Simulation summary

When an interstitial O atom close to the interface between SiO2 and 4H-SiC(11-20) (1.0 Å from interface 2 in a-SiO2, bonded to 2 Si for q = +2 and to 2 Si for q = -2) is calculated with r2SCAN (remark: one site in one model; shallow levels aren't counted; includes a wider rearrangement of the stack; its rebonding leaves an atom further out short of a bond; the defect moves or rebonds away from this site; its depth differs with its charge), the stable charge state at the VBM of 4H-SiC is 2 e and the equilibrium charge state at EF = EC in 4H-SiC is -2 e.